Simulation summary

Crystal & Method & Remark & Electronic reaction energy [eV] & Reaction free energy with each gas at 1 bar (200 °C) [eV] & Reaction free energy with each gas at 1 bar (300 °C) [eV] & Reaction free energy with each gas at 1 bar (400 °C) [eV] \\
\hline
W(CH$_3$)$_6$(g) + 6 O$_2$(g) → W(s) + 6 CO$_2$(g) + 9 H$_2$(g) & rev-vdW-DF2 & this method missed its lab check, putting depositions too far uphill & -24.44 & -29.94 & -30.81 & -31.70 \\